Simulation summary

r2SCAN+rVV10 run on AlSeBr7 (Pc) finished: electron effective mass along the b axis = 1.5 m₀, electron effective mass along a = 1.8 m₀
r2SCAN+U run on VTiO4 (P2_1/c, no. 14) finished: electron effective mass along the b axis = 2.1 m₀, me* at 10° from c = 4.8 m₀, electron eff. mass (10° off the (100) normal) = 17 m₀
r2SCAN run on BeLiAs (P4/nmm, no. 129) finished: conduction-band effective mass parallel to the ab plane = 0.23 m₀, electron effective mass along c = 2.5 m₀
r2SCAN+rVV10 run on C16H26Co2O4P2 (P-1) finished: electron effective mass me* at 8° to [011] = 2.0 m₀, electron effective mass me* at 10° to [01−1] = 3.9 m₀, electron eff. mass (9° off the (100) normal) = 23 m₀
r2SCAN+rVV10 run on SnIn2PbCl6 (R3, no. 146) finished: conduction-band effective mass parallel to the ab plane = 1.2 m₀, electron effective mass along c = 0.82 m₀
r2SCAN run on IrK5O6 (C2/m, no. 12) finished: me* at 4° from c = 16 m₀, electron effective mass along the b axis = 32 m₀
r2SCAN+rVV10 run on BeBrF (P2_1/c, no. 14) finished: electron effective mass along c = 0.39 m₀, electron effective mass along the b axis = 0.45 m₀, conduction-band effective mass along the bc-plane normal = 0.48 m₀
r2SCAN+rVV10 run on Cu2TlKBr4 (I222, no. 23) finished: electron effective mass along c = 2.3 m₀, electron effective mass along the b axis = 2.5 m₀, electron effective mass along a = 3.4 m₀
r2SCAN run on ThBeN2 (Cmcm, no. 63) finished: electron effective mass along a = 0.40 m₀, electron effective mass along the b axis = 0.40 m₀, electron effective mass along c = 0.72 m₀
r2SCAN run on Ba3YIrO6 (R-3c) finished: conduction-band effective mass parallel to the ab plane = 6.0 m₀, electron effective mass along c = 0.46 m₀
r2SCAN+U run on Na2NiC2O6 (R-3, no. 148) finished: conduction-band effective mass parallel to the ab plane = 3.7 m₀, electron effective mass along c = 6.4 m₀
r2SCAN+rVV10 run on CrUSe4 (P2/m) finished: electron effective mass along the b axis = 2.2 m₀, electron effective mass along a = 5.9 m₀
r2SCAN+U+rVV10 run on nickel trichloride (NiCl3) (P312, no. 149) finished: conduction-band effective mass parallel to the ab plane = 9.3 m₀, electron effective mass along c = 9.4 m₀
r2SCAN+rVV10 run on CsAu2PSe4 (I222) finished: electron effective mass along c = 0.66 m₀, electron effective mass along the b axis = 0.76 m₀, electron effective mass along a = 1.7 m₀
r2SCAN+rVV10 run on C15H15NO5 (P-1) finished: electron effective mass me* at 21° to [101] = 5.9 m₀, electron eff. mass (27° off the (100) normal) = 12 m₀, effective mass of electrons at an angle of 21° to the crystallographic b axis = 31 m₀
r2SCAN+rVV10 run on PbCs2Br2F2 (I4/mmm, no. 139) finished: conduction-band effective mass parallel to the ab plane = 0.60 m₀, electron effective mass along c = 1.5 m₀